Relaxed structures from a DFT study of Ta on Hf's site next to a vacancy of O in HfZrO4 (Pc); polar orthorhombic phase, Hf and Zr in alternate (001) planes, on the O site with 1 Hf and 2 Zr at a mean 2.11 Å

They can include metastable forms, forms that only their symmetry keeps from distorting, and reference structures, such as a clean host or a free molecule. Many lattices were held, and may come from another functional. Learned potentials proposed many of the starting structures, and made any amorphous part.

A supercell with the defect (23 Hf, 95 O, 1 Ta and 24 Zr atoms, charge -2, net moment 1 μB), relaxed in HSE06:
143
Lattice="-5.2731 -10.1022 5.0861 -5.25 5.0511 -10.1482 5.2808 -5.0511 -10.1641" pbc="T T T"
Zr -0.134 -1.131 -17.797
O -1.442 -4.896 -16.452
O -1.394 0.166 -16.491
O -0.711 -2.208 -15.965
Hf 0.171 -3.885 -15.222
Hf -2.43 -1.178 -15.221
Hf -2.549 -6.304 -15.136
Ta -5.081 -8.431 -14.643
O -3.8 -0.162 -13.962
O -1.167 0.191 -13.988
O -3.755 -5.109 -13.92
O -1.158 -4.876 -13.936
O 0.704 -2.866 -13.439
O -4.546 -2.834 -13.407
O -1.91 -2.157 -13.433
O -1.941 -7.199 -13.344
Zr -2.801 -8.907 -12.661
Zr -5.247 -6.365 -12.715
Zr -0.128 -6.232 -12.679
Zr 2.505 -3.875 -12.689
Zr -0.127 -1.168 -12.71
Zr -2.774 1.206 -12.673
Zr -2.741 -3.832 -12.645
O 3.736 -5.029 -11.532
O -3.986 -10.357 -11.391
O -1.375 -9.929 -11.396
O -3.98 -5.227 -11.381
O 1.186 -5.216 -11.401
O -1.387 -4.853 -11.386
O -4.035 -0.193 -11.403
O -1.39 0.18 -11.426
O -3.338 -7.888 -10.866
O 1.912 -2.842 -10.902
O -5.977 -2.202 -10.853
O -0.718 -2.195 -10.893
O -5.978 -7.231 -10.839
O -0.708 -7.245 -10.849
O -3.349 -2.837 -10.847
O -3.308 2.13 -10.814
Hf -2.435 -11.294 -10.157
Hf -5.072 -8.924 -10.213
Hf 0.192 -8.934 -10.151
Hf 2.828 -6.239 -10.17
Hf 0.194 -3.858 -10.157
Hf -2.428 -6.208 -10.141
Hf -5.082 -3.895 -10.148
Hf -2.44 -1.156 -10.147
Hf -5.065 1.165 -10.12
O -3.817 -10.275 -8.897
O -1.188 -9.922 -8.889
O -3.81 -5.223 -8.872
O 1.445 -5.238 -8.89
O -6.443 -4.887 -8.872
O -1.174 -4.862 -8.875
O 4.057 -4.879 -8.918
O -3.809 -0.179 -8.866
O -6.44 0.159 -8.853
O -1.171 0.18 -8.905
O -1.927 -12.283 -8.368
O -4.554 -7.917 -8.366
O 0.711 -7.919 -8.351
O 3.353 -7.243 -8.354
O 0.779 -2.845 -8.374
O -1.9 -2.189 -8.367
O -4.549 2.214 -8.35
O -7.189 -7.226 -8.337
O -1.922 -7.218 -8.334
O -4.564 -2.874 -8.328
O -7.207 -2.204 -8.313
Zr -0.147 -11.308 -7.617
Zr -2.789 -8.915 -7.629
Zr 2.494 -8.919 -7.579
Zr -5.41 -6.242 -7.604
Zr -0.143 -6.243 -7.602
Zr -8.116 -3.917 -7.558
Zr -2.786 -3.857 -7.6
Zr 2.495 -3.9 -7.636
Zr -5.459 -1.215 -7.552
Zr -0.141 -1.181 -7.627
Zr -2.796 1.202 -7.599
O -9.148 -5.443 -6.44
O -1.41 0.166 -6.362
O -4.038 -10.273 -6.342
O 1.187 -10.293 -6.305
O -1.418 -9.901 -6.341
O -4.028 -5.239 -6.325
O 1.228 -5.221 -6.336
O -1.408 -4.863 -6.324
O -6.637 -4.842 -6.317
O -4.069 -0.186 -6.318
O -0.75 -12.323 -5.902
O -3.356 -7.896 -5.808
O 1.899 -7.891 -5.801
O -5.997 -7.245 -5.796
O -0.715 -7.247 -5.792
O -8.734 -2.919 -5.752
O -3.374 -2.838 -5.809
O 1.929 -2.84 -5.842
O -0.716 -2.205 -5.83
O -3.344 2.161 -5.778
O -6.045 -2.217 -5.74
Hf -2.411 -11.271 -5.107
Hf -5.077 -8.912 -5.075
Hf -7.749 -6.191 -5.083
Hf -2.442 -6.227 -5.072
Hf -5.092 -3.884 -5.065
Hf 0.196 -3.855 -5.06
Hf -2.443 -1.173 -5.07
Hf 0.175 -8.929 -5.038
O -3.795 -10.303 -3.822
O -1.182 -9.971 -3.814
O -3.823 -5.231 -3.805
O -9.152 -5.088 -3.844
O -6.471 -4.878 -3.807
O -1.184 -4.885 -3.81
O -3.814 -0.191 -3.797
O -1.183 0.18 -3.85
O -1.712 -12.461 -3.458
O -4.566 -7.929 -3.281
O -1.924 -7.248 -3.287
O -4.579 -2.879 -3.263
O 0.709 -2.862 -3.276
O -1.924 -2.226 -3.329
O -7.225 -7.205 -3.242
Zr -2.755 -8.943 -2.538
Zr -5.43 -6.238 -2.528
Zr -0.159 -6.231 -2.518
Zr -2.783 -3.867 -2.528
Zr -0.158 -1.149 -2.488
O -4.043 -10.285 -1.287
O -1.416 -9.901 -1.241
O -4.051 -5.244 -1.243
O -1.43 -4.886 -1.24
O -3.356 -7.9 -0.748
O -5.996 -7.267 -0.738
O -3.371 -2.85 -0.744
O -0.725 -2.245 -0.721
Hf -2.433 -11.266 0.001
Hf -5.078 -8.936 -0.016
Hf -2.461 -6.251 0.033
O -3.839 -10.251 1.213
O -3.822 -5.217 1.284
O -4.559 -7.908 1.757
